LaIrGe3 [I4mm, #107] by r²SCAN+rVV10 → near-Fermi-level density of states (DOS, window half-width ≈ 0.2 eV) 0.287 states/eV per atom
bcc Fe [Im-3m] by DFT-PBE → lattice constant a 2.841 Å, crystal density 8.091 g cm⁻³, avg. NN distance r_NN 2.460 Å; vs experiment: a = 2.866 Å (bcc, 293 K, high-purity iron), density = 7.86 g/cm³ (pure)
Ta2NbWRu4 [P4mm] by DFT-r2SCAN → E_f -0.2 eV/atom
Mg6S5Se [P3m1, #156] by DFT-PBE → hole effective mass (harmonic mean over directions) 0.733 m₀
SrCo3Ni2Sn [P63/mmc, #194] by DFT-PBE → maximum atom-resolved spin moment 1.410 Bohr magnetons
WTaIr2Co4 [Amm2] by DFT-PBEsol → E_f -0.3 eV/atom
MgLi2P [Pnma, #62] by AM05 → near-Fermi-level density of states (DOS, window half-width ≈ 0.4 eV) 0.291 states/eV per atom
BiSbSeTe2 [Cm, #8] by DFT (LDA) (remark: doubtful: it includes the strain energy of another functional's geometry) → relative energy E_rel (reference: P21/m ordering) 1.116 meV per atom
ordered InSe0.75S0.25 [P3m1, #156], (0001) biaxial strain, ε_∥ = +2%, ε_⊥ = 0 by PBE0@PBE → theoretical smallest valence-to-conduction band gap at the same k-point 1.341 eV
CuPt-ordered InAs0.5Sb0.5, (11-20) in-plane biaxial strain of +0.8% by DFT-PBEsol → E_strained − E_unstrained 1.108 meV per atom, half-trace of the in-plane stress tensor (compression negative) 0.715 GPa
cubic spinel ZnIn2O4 by DFT-PBE → lattice constant a 9.054 Å, crystal density 6.426 g cm⁻³, avg. NN distance r_NN 2.100 Å, shortest O–X distance (X in the first shell) 2.057 Å, distance from O to its farthest first-shell neighbor 2.209 Å
TiO2 [P3221, #154], (11-20) biaxial strain, ε_∥ = +2.4%, ε_⊥ = 0 by DFT-PBEsol → low-frequency dielectric constant 9; vs experiment: unstrained TiO2 (rutile, P42/mnm): static permittivity = 100 (static)